Simulation summary

Formula; Space group; Case; Functional; Energy difference ΔE with respect to the unstrained lattice [meV atom⁻¹]; Average in-plane stress (tensile positive) [GPa]
alpha-cristobalite GeO2; P41212; +1% biaxial strain in the (001) plane; DFT-PBE; 0.232; 0.422